Computed values

orthorhombic TiRhPtCu (No. 47) (at 1.5 gigapascals) was studied in r²SCAN, where its longest Ti bond length in the first coordination shell equals 2.792 angstrom and its volumetric change equals -0.655 %.

hexagonal Fe2GaC (No. 194) was studied in LDA (remark: not the ground state), where its N(E) within ~0.2 eV of EF equals 0.987 states/eV per atom, its spin polarisation near the Fermi level equals -45.13 % and its maximum local spin moment equals 0.875 μ_B.

tetragonal Bi3O4Br (No. 123) was studied in MACE-MPA-0 (machine-learned potential), where its GH equals 21.78 GPa, its Hill-averaged Young's modulus equals 59.32 GPa, its elastic stiffness coefficient c11 equals 138.3 GPa, its elastic stiffness coefficient c12 equals 78.22 GPa, its elastic stiffness coefficient c13 equals 37.81 GPa and its elastic stiffness coefficient c33 equals 90.82 GPa.

Within GGA-PBEsol, monoclinic La4CoAg2 (No. 12) is found to have a bulk modulus K of 41 GPa.

GdCoPb5 (P4/mmm) was studied in LDA+U, where its net magnetic moment μ equals 1.1 μB per atom.

Within SCAN+rVV10, Zr2BiAs (R-3m) is found to have a N(E) within ~0.2 eV of EF of 0.425 states/eV per atom and an average electron speed at the Fermi level of 3.987 10⁵ m/s.

Within SCAN0, tetragonal Be2STe (No. 122) is found to have a theoretical lowest direct band-gap energy E_dir of 3.834 eV.

Re3Fe2Ni2 (Imm2) (at 15 GPa) was studied in HSE, where its N(E) within ~0.2 eV of EF equals 0.478 states/eV per atom, its spin polarisation near the Fermi level equals -1.12 % and its maximum local spin moment equals 3.028 μ_B.

Pb2ScBiO6 (Fm-3m) was studied in HSE, where its mass per unit volume equals 9.008 g/cm^3, its avg. NN distance rNN equals 2.232 angstrom, its a-axis length equals 8.260 angstrom and its mean distance between the bismuth site and the 6 closest atoms equals 2.058 angstrom.

Within MACE-MPA-0 (machine-learned potential), HfW2CrN2 (P4mm) is found to have an elastic stiffness coefficient c44 of 93.01 GPa, a νH of 0.338, a polycrystalline longitudinal sound velocity of 5.398 km/s, a polycrystalline transverse sound velocity of 2.671 km/s and a Debye characteristic temperature from elastic data of 391.0 K.

Within SevenNet-0 (machine-learned potential), rhombohedral PrAgO3 (No. 167) is found to have a V/N of 14 Å^3/atom.

cubic Ir21B6Sn2 (No. 225) was studied in MACE-MPA-0 (machine-learned potential) (remark: without LO-TO splitting), where its top zone-centre optical mode equals 413 cm⁻¹.

Within r2SCAN+rVV10, monoclinic C10H6Ga2F4N4 (No. 12) is found to have a V/N of 12 Å^3/atom.

Within MS2, tetragonal Cs2HI (No. 127) is found to have a V/N of 43 Å^3/atom.

trigonal Mn6CN2 (No. 162) (at 15 gigapascals) was studied in HSE, where its theoretical band gap equals 0.0 eV.

Hf2Ag5 (I4/mmm) was studied in LDA, where its N(E) within ~0.2 eV of EF equals 0.359 states/eV per atom.

cubic YbCu2 (No. 227) was studied in GGA-PBEsol (remark: doubtful: two programs disagree under PBEsol), where its N(E) within ~0.2 eV of EF equals 0.646 states/eV per atom.

Within PET-OMat-S (machine-learned potential), ZnLa5S8 (I-4) is found to have a lowest zone-center optical phonon frequency (negative if imaginary) of -43.72 cm⁻¹.

rhombohedral C4Cl3CoO4Pb (No. 146) was studied in rev-vdW-DF2, where its V/N equals 20 Å^3/atom.

Within Stillinger-Weber (force field), triclinic Hg4Zn4SeSTe6 (No. 1) ((001) in-plane biaxial strain of +2.4%) is found to have a V/N of 30 Å^3/atom.

ZrSnS4 (P-4m2) (-1% uniaxial strain along [001]) was studied in HSE, where its average strain perpendicular to the loading direction equals 0.296 %.

monoclinic CrMnSe4 (No. 12) was studied in rVV10, where its net magnetic moment μ equals 0.9 μB per atom.

Within GGA-PBEsol, rhombohedral Cr2Co3Sn2 (No. 160) ((0001) in-plane biaxial strain of +2%) is found to have an a-axis length of 4.209 angstrom, a lattice parameter c of 19.58 angstrom, a mass per unit volume of 8.593 g/cm^3, an avg. NN distance rNN of 2.457 angstrom, a minimum first-shell distance around Cr of 2.382 angstrom and a longest Cr bond length in the first coordination shell of 2.861 angstrom.

Within r²SCAN, rhombohedral Y3Ga3Zn2N2 (No. 166) is found to have a V/N of 19 Å^3/atom.